- Rb2CaH4 [I4/mmm, No. 139]: r²SCAN+rVV10 change of the mean refractive index with pressure 14.29 10⁻³ per GPa, largest stress-optic coefficient 4.3 per TPa, largest acousto-optic figure of merit for longitudinal sound 2.82 10⁻¹⁵ s³/kg, largest Brillouin figure n⁷p²/ρv 86.1 10⁻⁹ m² s/kg
- vacancy-ordered double perovskite Cs2TeCl6 [Fm-3m]: r²SCAN+rVV10 change of the mean refractive index with pressure 56.60 10⁻³ per GPa, largest stress-optic coefficient 20.9 per TPa, largest acousto-optic figure of merit for longitudinal sound 63.43 10⁻¹⁵ s³/kg, largest Brillouin figure n⁷p²/ρv 589.9 10⁻⁹ m² s/kg